First-principles data

Formula, Symmetry, System, Functional, Remark, Result
CaIrO3-type magnesium metagermanate, -, -1% biaxial strain in the (001) plane, PBEsol, -, m_h* (harmonic average over directions) 1.721 m_e; strain energy 2.698 meV per atom; mean biaxial stress (tension positive) -4.448 GPa
Rb2TeCl4Br2, "I4/mmm, tetragonal", -, WC, -, m_h* (harmonic average over directions) 1.552 m_e
Pb2TiCaO6, "F-43m, cubic", on the lattice of SrTiPb2O6, PBEsol, doubtful, m_h* (harmonic average over directions) 1.351 m_e
CH3F2NOS, "P-1, triclinic", at 0.5 GPa, HSE06+D3(BJ), doubtful, m_h* (harmonic average over directions) 6.087 m_e
C4H8N2O2Se, "P-1, triclinic", at 1.5 GPa, r²SCAN+D3(BJ), doubtful, m_h* (harmonic average over directions) 3.021 m_e
ZnN6, "C2, monoclinic", at 4 GPa, PBEsol, -, m_h* (harmonic average over directions) 2.829 m_e; median ħω of optical transitions 5.677 eV
ThTeF2, Pmmn, -, SCAN, doubtful, m_h* (harmonic average over directions) 0.467 m_e
C12H4F4Cl2Se2, "P-1, triclinic", -, LDA, doubtful, m_h* (harmonic average over directions) 1.056 m_e
La2Se2HF, "P-6m2, hexagonal", -, LDA, -, m_h* (harmonic average over directions) 0.941 m_e; polycrystalline shear modulus in the Voigt-Reuss-Hill approximation 52.95 GPa; VRH Young's modulus 132.7 GPa; elastic stiffness constant C11 175.3 GPa; elastic stiffness constant C12 69.37 GPa
tetragonal bismuth oxybromide, -, "-4.5% biaxial strain in the (001) plane, other dimensions held", rev-vdW-DF2, -, m_h* (harmonic average over directions) 0.847 m_e; median ħω of optical transitions 5.489 eV; strain energy 53.59 meV per atom; mean biaxial stress (tension positive) -9.763 GPa
InScK2O4, "P-6m2, hexagonal", "+2% biaxial strain in the (0001) plane, other dimensions held", r2SCAN, doubtful, m_h* (harmonic average over directions) 1.318 m_e
Al4ZnAs4S, "R3m, rhombohedral", -, PBEsol, -, m_h* (harmonic average over directions) 0.291 m_e; polycrystalline shear modulus in the Voigt-Reuss-Hill approximation 38.22 GPa; VRH Young's modulus 97.35 GPa; elastic stiffness constant C11 130.0 GPa; elastic stiffness constant C12 45.93 GPa
GaIn7Se4S4, "P3m1, trigonal", at 2 GPa, r²SCAN+D3(BJ), -, m_h* (harmonic average over directions) 0.287 m_e
C4H6O2, "P21/c, monoclinic", at 6 GPa, r²SCAN+D4, -, m_h* (harmonic average over directions) 2.912 m_e
In2ZrCl6, R-3, -, LDA, -, m_h* (harmonic average over directions) 0.866 m_e
ZnCd6MgS8, "P-42m, tetragonal", -, TM, -, m_h* (harmonic average over directions) 0.399 m_e
double perovskite Ba2LiO6I, -, -, HSE06, doubtful, m_h* (harmonic average over directions) 1.719 m_e
AlIn2PAs2, "P3m1, trigonal", -, PBEsol, -, m_h* (harmonic average over directions) 0.095 m_e
Zn3MgSe3Te, "P3m1, trigonal", -, r2SCAN, -, m_h* (harmonic average over directions) 0.328 m_e
C5FeO5, C2/c, -, optB86b-vdW, doubtful, m_h* (harmonic average over directions) 6.773 m_e
arsenic sulfoiodide (AsSI), "P-1, triclinic", -, AK13, -, m_h* (harmonic average over directions) 1.076 m_e
PbSnS2, Amm2, -0.5% biaxial strain in the (001) plane, LDA, doubtful: the gap is so narrow that the bands may be inverted, m_h* (harmonic average over directions) 0.152 m_e
C14H24Sn2, C2/m, -, r²SCAN+D3(BJ), doubtful, m_h* (harmonic average over directions) 2.570 m_e
Sn2SeTe, Cm, +1% uniaxial strain along [100], MS0, doubtful: the gap is so narrow that the bands may be inverted, m_h* (harmonic average over directions) 0.158 m_e